Compound	Case	Theory	Remark	Initial-state O 1s binding-energy shift (relative to its element's mean in the defect-free film) [eV]	Initial-state O 1s binding-energy shift (relative to the same atom without the defect) [eV]
amorphous InGaZnO4 (cooled at 3 K/ps)	O atom (bonded to 2 In and 1 Zn; 2.64 Å from the defect) at interstitial H (charge +1; as a hydroxyl; nearest metals Ga at 2.5 Å, Zn at 2.7 Å, Zn at 2.7 Å, In at 2.8 Å and Zn at 2.8 Å)	DFT (r2SCAN)	not checked against measurements; a learned potential made the glass; without the cell's charged background, about 0.2 eV higher per unit of positive charge; with the core hole its sign may differ	-0.20	0.04